Computed values

Ag4SbTe (space group No. 160) / r2SCAN+rVV10 / E_f: 0.1 eV per atom
Sc2Hf3CN4 (space group Cmcm) / DFT (r2SCAN) / E_f: -1.9 eV per atom